We ran r2SCAN on P hopping between interstitial positions in ZrSi$_{2}$ (Cmcm) (P on the Si site with that atom kicked out in the ground state, at the highest saddle point for 3D diffusion, where P has 2 Si and 3 Zr neighbors) and found that its shortest P-Si distance is 2.14 Å, its shortest P-Zr distance is 2.41 Å, its distance of P from the nearest ideal Si site is 1.85 Å and its length of P's hop is 2.04 Å.